Calculated properties

α-Ga2O3 (space group R-3c) was studied in r2SCAN, where its formation energy from the elements equals -2.07 eV per atom. When Ga2O3 (C2/m) is measured, the formation enthalpy is -1079 kJ/mol.

Within PET-MAD corrected by r²SCAN+rVV10, by classical dynamics, the potassium copper scandium telluride KCuSc2Te4 (space group P2/m, #10) is found to have an activation energy for Cu diffusion in the perfect crystal from MD with a DFT-corrected potential of 0.53 eV.

Within r2SCAN, the (112) surface of YbNi2B2C (space group I4/mmm) (no spin) is found to have a work function of 4.18 eV.

Within r2SCAN, kotulskite (PdTe) (space group P63/mmc) is found to have a magnetic moment per atom of 0.00 μ_B/atom.